DFT results

1. m-HfO2, interstitial H paired with a S-on-O substitution, charge 0, spin 1/2, on the O site with 3 Hf at a mean 2.08 Å, about C1 symmetry, nucleus: O with 3 Hf at 2.08 to 2.12 Å, 4.16 Å from the atom with the most spin: r2SCAN on HSE06 geometries (remark: this charge is never the stable one) electric quadrupole interaction constant eQV_zz/h of O-17 -1.18 MHz, atomic spin population (Voronoi partitioning) 0.030 electrons
2. α-cristobalite SiO2(101) at a hydroxyl coverage of 4.9 nm⁻² (one OH per silanol Si), reaction O-SiH2(NHtBu)* + NH2 → O-SiH(NHtBu)* + NH3 (hydrogen abstraction by a radical; following O-H* + SiH2(NHtBu)2 → O-SiH2(NHtBu)* + tBuNH2; the grafted Si is bonded to one O of the surface), cell area 1.63 nm²: transition-state theory on rev-vdW-DF2//r2SCAN+rVV10 (remark: not checked against measurements; depends by tenths of an eV on whether the radical is hydrogen-bonded; depends on whether the radical takes a hydrogen bond) log10 of the first-order rate constant in s⁻¹ for barrier crossing from the adsorbed state at 100 °C 10.7, log10 of the first-order rate constant in s⁻¹ for barrier crossing from the adsorbed state at 200 °C 11.3, log10 of the first-order rate constant in s⁻¹ for barrier crossing from the adsorbed state at 300 °C 11.6, log10 of the first-order rate constant in s⁻¹ for barrier crossing from the adsorbed state at 400 °C 11.9